compound & system & functional & remark & ⁶⁷Zn quadrupole coupling C_Q (eQV_zz/h) [MHz] \\
\hline
low-density a-InGaZnO4 (ρ = 5.24 g/cm³) & Zn atom (bonded to 4 O; 2.16 Å from the defect) at an O vacancy (charge +2; the missing O was bonded to 2 In and 2 Zn; nearest metals In at 2.0 Å, Zn at 2.2 Å, Zn at 2.3 Å, Ga at 3.4 Å and Ga at 3.8 Å) & HSE06 on r2SCAN geometries & such values missed their lab check; a learned potential made the glass; includes a lasting rearrangement of the glass & 39.9 \\